DFT results

We ran HSE06 on the (110) SnMoTi surface in I4/mmm (6.7 Å film) (remark: doubtful: it includes the strain energy of another functional's geometry) and found that its specific surface energy is 1.76 J/m^2.

We ran HSE06 on the (101) RhV surface in P4/mmm (10.8 Å film) (remark: doubtful: it includes the strain energy of another functional's geometry) and found that its specific surface energy is 2.26 J/m^2.

We ran PET-OMAD-S (machine-learned potential) on the (100) HgCd₂S₃ surface in Cmc2₁ (6.2 Å film) and found that its specific surface energy is 0.40 J/m^2.

When the (100) CuNiNb₆ surface in I4/mmm (6.9 Å film) is calculated with HSE06 (remark: doubtful: it includes the strain energy of another functional's geometry), the specific surface energy is 2.31 J/m^2.

We ran r2SCAN+SOC on the (100) GaPt₂Zr₂ surface in C2/c (17.7 Å film) (remark: doubtful: it includes the strain energy of another functional's geometry) and found that its specific surface energy is 1.98 J/m^2.

We ran r2SCAN+SOC on the (100) InY₅Te₄ surface in I4/m (9.6 Å film) (remark: doubtful: it includes the strain energy of another functional's geometry) and found that its specific surface energy is 0.80 J/m^2.

We ran r2SCAN on the (0001) GaMg₃ surface in R3̄m (9.9 Å film) and found that its specific surface energy is 0.62 J/m^2.

We ran r2SCAN+rVV10 on the (110) surface of Pt2NiCu3 in C2/m (10.1 Å film) and found that its specific surface energy is 2.60 J/m^2.

We ran PBEsol on the (010) CoFeLa₂CGe₂ surface in Cm (6.0 Å film) and found that its specific surface energy is 1.74 J/m^2.

We ran HISS on the (100) IrFe₃ surface in Pmmn (6.0 Å film) (remark: doubtful: it includes the strain energy of another functional's geometry) and found that its specific surface energy is 0.93 J/m^2.

When the (100) Zn₃Cd₂Se₅ surface in I4̄m2 (6.1 Å film) is calculated with HSE06, the specific surface energy is 0.36 J/m^2.

We ran LDA on the (001) Al₃Fe₂ surface in I4/mmm (14.2 Å film) (remark: doubtful: it includes the strain energy of another functional's geometry) and found that its specific surface energy is 1.29 J/m^2.

When the (101) Rb₂TeAt₆ surface in I4/m (6.7 Å film) is calculated with PBEsol, the specific surface energy is 0.07 J/m^2.

We ran MACE-MPA-0 (machine-learned potential) on the (100) Cu₇Ag surface in I4/mmm (7.3 Å film) and found that its specific surface energy is 1.25 J/m^2.

We ran PET-OMAD-S (machine-learned potential) on the (100) VCs₂OF₅ surface in I4mm (12.4 Å film) and found that its specific surface energy is 0.11 J/m^2.

When the (112̄0) Ir₂YO₆ surface in P3̄1m (10.4 Å film) is calculated with MS-B86bl (remark: not the ground state; doubtful: it includes the strain energy of another functional's geometry), the specific surface energy is 1.21 J/m^2.

We ran PET-MAD-S 1.6 (machine-learned potential) on the (110) surface of Fr3IrF6 in Fm-3m (10.2 Å film) and found that its specific surface energy is 0.27 J/m^2.

We ran LDA on the (110) CuTi₃ surface in P4/mmm (6.1 Å film) (remark: doubtful: it includes the strain energy of another functional's geometry) and found that its specific surface energy is 2.15 J/m^2.

When the (110) surface of Fe4Pt in I4/m (4.6 Å film) is calculated with PBEsol, the specific surface energy is 2.94 J/m^2.

We ran WC on the (010) Al₂Ni₂Ru₃Ti₃ surface in Amm2 (6.2 Å film) (remark: doubtful: it includes the strain energy of another functional's geometry) and found that its specific surface energy is 2.54 J/m^2.

When the (112̄0) PbMgSSe surface in P6̄m2 (8.0 Å film) is calculated with PBEsol, the specific surface energy is 0.34 J/m^2.

We ran MACE-MPA-0 (machine-learned potential) on the (110) In₂PSb surface in Amm2 (9.1 Å film) (remark: doubtful) and found that its specific surface energy is 0.21 J/m^2.

When the (110) CuPdHf surface in I4mm (9.5 Å film) is calculated with HSE06 (remark: doubtful: it includes the strain energy of another functional's geometry), the specific surface energy is 1.68 J/m^2.

When the (110) surface of Nb5In in P4/mmm (9.6 Å film) is calculated with HSEsol+SOC (remark: doubtful: it includes the strain energy of another functional's geometry), the specific surface energy is 2.30 J/m^2.

We ran r2SCAN on the (101̄0) Zn₄Sc₂MgCa surface in R3̄m (6.8 Å film) and found that its specific surface energy is 1.17 J/m^2.

We ran PBEsol on the (0001) MoW₂Ta₂ surface in R3̄m (13.7 Å film) and found that its specific surface energy is 3.56 J/m^2.

We ran AM05 on the (010) surface of In2F3 in C2/m (6.5 Å film) and found that its specific surface energy is 0.29 J/m^2.

We ran SevenNet-l3i5 (machine-learned potential) on the (101̄0) ReB2-type RuB₂ surface (7.5 Å film) and found that its specific surface energy is 1.90 J/m^2.

When the (112̄0) Bi₂HgRb₂Cs₂ surface in R3̄m (9.5 Å film) is calculated with r2SCAN, the specific surface energy is 0.21 J/m^2.

We ran HSE06 on the (101) ZnNiHf₂N surface in P4/nmm (13.0 Å film) (remark: doubtful: it includes the strain energy of another functional's geometry) and found that its specific surface energy is 1.78 J/m^2.

When the (100) FeZr₂Si₂ surface in P4/mbm (12.3 Å film) is calculated with BEEF-vdW (remark: doubtful: it includes the strain energy of another functional's geometry), the specific surface energy is 2.23 J/m^2.

We ran r2SCAN on the (100) Cu₉Ag surface in C2/m (4.0 Å film) and found that its specific surface energy is 1.83 J/m^2.